* Li8RhO6 (P63cm, No. 185): MACE-MPA-0 (machine-learned potential) (remark: without LO-TO splitting) highest optical phonon frequency at Γ 598 cm^-1
* GeSiO4 (Cmmm), +0.8% uniaxial strain along [100]: GW (G0W0@PBE) theoretical minimum vertical band gap 5.489 eV
* GeSb2Se2Te2, atomically thin sheet, -2% in-plane uniaxial strain perpendicular to the shortest lattice vector: rVV10 mean nearest-neighbour (NN) spacing 2.884 Å, vertical height h between the lowest and highest atoms 11.10 Å, shortest bond length from Te to its first coordination sphere 2.999 Å, longest Te–neighbour distance in the first coordination sphere 3.209 Å, transverse in-plane strain ε_trans 0.645 %
* Ge2C (P-3m1, No. 164): DFT-LDA cell volume per atom 16.7 Å³ per atom
* Na2CuNbO4 (P-6m2, No. 187), at 6 GPa: DFT (PBE) DOS within ~0.2 eV of E_F 0.206 states/eV per atom
* TaW3S8 (Cm, No. 8), -2% isotropic strain within the (100) plane: DFT-LDA cell volume per atom 16.4 Å³ per atom
* KSnAsCl2 (P-6m2): DFT (PBE) theoretical density 3.019 g/cm3, mean nearest-neighbour (NN) spacing 2.798 Å, unit cell dimension a 4.643 Å, c-axis lattice parameter 8.947 Å, average nearest-neighbor distance at the 5-coordinate Sn site 2.692 Å
* Hf2Zr3Al (R32): PET-OMat-S (machine-learned potential) min. optical phonon freq. at Γ (imag. as negative) 71.17 cm^-1
* BiSbTe3, sheet, +1% biaxial strain in its plane: DFT (PBEsol) min. optical phonon freq. at Γ (imag. as negative) 41.69 cm^-1
* Ti2CN (P4/mmm, No. 123): AM05 cell volume per atom 9.6 Å³ per atom
* ScCoO3 (P4mm), at 3 GPa: MACE-MPA-0 (machine-learned potential) cell volume per atom 12.1 Å³ per atom
* NaLaZr2O6 (Fm-3m, No. 225): DFT (PBE) theoretical band gap 2.52 eV
* MoAg (Cmmm, No. 65), +0.75% [010]/[100] shear strain: AM05 DOS within ~0.2 eV of E_F 0.676 states/eV per atom, Fermi-surface average of v_F 5.635 10⁵ m/s, ΔE vs. the undeformed cell 0.384 meV atom⁻¹, shearing stress (τ) 1.046 GPa
* Fe3Ni2 (Fmmm), +1% biaxial strain in the (001) plane: EAM (force field) cell volume per atom 11.4 Å³ per atom
* SiC (carborundum) (P3m1, No. 156): rSCAN DOS within ~0.2 eV of E_F 0.253 states/eV per atom
* alpha-aluminium, at 1.5 GPa: DFT (PBE) DOS within ~0.2 eV of E_F 0.382 states/eV per atom, Fermi-surface average of v_F 14.90 10⁵ m/s
* Ba2CaWO6 (barium calcium tungsten oxide) (I4/m, No. 87), -1.5% isotropic strain within the (110) plane: DFT (PBEsol) ΔE vs. the undeformed cell 5.932 meV atom⁻¹, average in-plane stress (tensile positive) -4.304 GPa
* CaSrSn2O6 (P4/mmm): rigid-ion Morse (force field) second-order elastic constant C44 83.07 GPa, Poisson's ratio (Hill) 0.254, longitudinal sound velocity v_l (polycrystalline) 6.953 km s⁻¹, polycrystalline transverse sound velocity 3.994 km s⁻¹, Debye temperature derived from elastic moduli 558.8 K
* MoS2 (moly disulfide), atomically thin sheet: GFN1-xTB (tight binding) theoretical minimum vertical band gap 1.412 eV
* Sn3PtS8 (R-3m): GLLB-SC m_e* 0.55 mₑ
* Sr2VAs2O9 (Cc, No. 9): PBE+U net spin moment 0.07 μB/atom
* CdI2 (cadmium diiodide), atomically thin sheet: PBE+D3(BJ) (remark: without LO-TO splitting) highest optical phonon frequency at Γ 149 cm^-1
* W3PtS2Se6 (P3m1): DFT (PBE) DOS within ~0.4 eV of E_F 0.230 states/eV per atom
* WMo3Se2Te6 (Cm, No. 8), uniaxially strained by -1.5% along [010]: vdW-DF-cx theoretical band gap 0.70 eV